Computed values

compound; case; method; remark; electron affinity [eV]
OSSn2; two-dimensional crystal; HSE06@PBE; doubtful; 3.38
BiSb3Se4Te2; two-dimensional crystal, biaxial in-plane strain ε = -0.8%; DFT-PBE; -; 4.69
ordered HfS1.5Se0.5; two-dimensional crystal; DFT-r2SCAN; -; 5.06
tungsten telluride (WTe2); two-dimensional crystal; RPBE; -; 3.33
gallium(II) selenide (GaSe); two-dimensional crystal, biaxial in-plane strain ε = -1.2%; AM05; -; 3.49
AlAs2Br2Nb; two-dimensional crystal; DFT-PBEsol; doubtful; 4.93
ordered ZrSe1.5S1.5; two-dimensional crystal, biaxial in-plane strain ε = +1%; DFT-PBE; doubtful; 4.68
platinum ditelluride (PtTe2); two-dimensional crystal, biaxial in-plane strain ε = +2%; HSE06@PBE; -; 4.00
zirconium(IV) selenide (ZrSe2); two-dimensional crystal, +3% in-plane uniaxial strain perpendicular to the shortest lattice vector; DFT-PBE; -; 5.13
ordered Sn0.5Ge0.5S2; two-dimensional crystal, +2% in-plane uniaxial strain perpendicular to the shortest lattice vector, other dimensions fixed; WC; -; 5.98
BiF2N2P; two-dimensional crystal; PBE+D3(BJ); -; 2.65
InSSbTe2; two-dimensional crystal; DFT (LDA); doubtful; 5.45
B2PN; sheet, -0.8% uniaxial strain along a shortest lattice vector; LAK; -; 2.90
platinum(IV) oxide (PtO2); two-dimensional crystal, biaxial in-plane strain ε = -0.8%; PW91; -; 5.51
ordered SnSe0.5S0.5; two-dimensional crystal, constrained to the Ge2SeS lattice; DFT (LDA); -; 3.42
magnesium diiodide (MgI2); two-dimensional crystal; HSE06@PBE; -; 2.33
InSe; sheet; DFT-HSE06; -; 4.23
Bi2GeTe4; two-dimensional crystal; DFT-PBE; doubtful; 4.31
Mo2SSe3; sheet; HSE06@PBE; doubtful; 3.79
ordered InTe0.5Se0.5; two-dimensional crystal, biaxial in-plane strain ε = +2%; rSCAN; doubtful; 4.50
ordered Sn0.5Ge0.5Se2; two-dimensional crystal; DFT-PBEsol; -; 5.52
Sb2OTe2; sheet, -0.75% biaxial strain in its plane; HSE06@PBE; -; 3.54
BiSbSc2Se4Te2; two-dimensional crystal, biaxial in-plane strain ε = +1%; DFT-PBEsol; doubtful; 3.49
Pb2Sn2I7Br; sheet, +1% biaxial strain in its plane; DFT (LDA); doubtful; 4.49
ordered Sn0.5Si0.5SSe; two-dimensional crystal, biaxial in-plane strain ε = -1.2%; HSE06@PBE; doubtful; 5.15
bismuth triselenide (Bi2Se3); two-dimensional crystal, biaxial in-plane strain ε = +0.8%; DFT-PBEsol; -; 4.59
molybdic oxide (MoO3); two-dimensional crystal, biaxial in-plane strain ε = -0.8%; revPBE; -; 6.58
ordered In0.75Ga0.25S; two-dimensional crystal, biaxial in-plane strain ε = -1%; DFT-r2SCAN; doubtful; 4.21
AlGaIn4Se3Te3; two-dimensional crystal, biaxial in-plane strain ε = +1.5%; HSE06@PBE; doubtful; 3.90
SSeW; two-dimensional crystal; DFT-HSE06; doubtful; 3.06
AsCd2I; two-dimensional crystal; HSE06@PBE; doubtful; 3.69
ordered Sn0.5Ge0.5Se0.5Te0.5; two-dimensional crystal, +0.8% in-plane uniaxial strain perpendicular to the shortest lattice vector; PBE+D3(BJ); doubtful; 3.48